{"compound": "C13H8F2N4S", "space_group": "C2/c", "method": "r2SCAN+rVV10", "electrons per atom (filled shells, S 3p)": 4.5, "band centre from the valence band top (filled shells, S 3p) [eV]": -1.14, "electrons per atom (filled shells, F 2p)": 5.3, "band centre from the valence band top (filled shells, F 2p) [eV]": -6.67}
{"compound": "Sc2Ru5GaB2", "space_group": "P4/mbm", "method": "DFT-r2SCAN", "absorption of a small sphere in water (400 to 700 nm) [μm²/μm³]": 13, "absorption of a small sphere in water (700 to 1350 nm) [μm²/μm³]": 6.8}
{"compound": "CrZrNbO₆", "space_group": "P4₂nm, #102", "method": "r2SCAN+U", "mean Bader charge (Cr) [e]": 1.93, "mean Bader charge (Zr) [e]": 2.71, "mean Bader charge (Nb) [e]": 2.91, "mean Bader charge (O) [e]": -1.26}
{"compound": "Zr₅TiCo₆", "space_group": "C2/m, #12", "method": "DFT-r2SCAN", "bulk modulus [GPa]": 136}